First-principles data

r²SCAN+rVV10 run on bare W(110), MoOCl4 adsorbed on a full inhibitor layer of aniline (bound by aniline → C6H6N* + ½ H2; 2.7 per nm²), less one molecule per cell,, 1.48 nm² cell finished: minimum interatomic distance between O of the adsorbed molecule and W of the substrate surface = 2.06 angstrom, minimum interatomic distance between Mo of the adsorbed molecule and W of the substrate surface = 2.52 angstrom, elevation of the precursor's Mo above the highest non-hydrogen atom of the undisturbed layer = -0.2 angstrom, Bader charge of the adsorbate = -2.52 e